DFT results

formula & space group & method & avg. NN distance at the Ti site (2 neighbors) [angstrom] \\
\hline
Ba2TiO2S2 & P21/m & r²SCAN & 1.770 \\